DFT results

Calculations on the band of the Si-H stretch of SiH2 bonded to two Si (2 modes per cell) at the reacting site before the step Si2H5* → SiH* + SiH4(g) (at two bonded surface atoms (Si-Si2H5 and Si-H)) on otherwise hydrogen-terminated Si(110) surface (1.3 nm² cell) with r²SCAN+rVV10 (remark: not checked against measurements) yield a per-cell infrared absorption intensity for light polarized normal to the surface of 2.8 km/mol.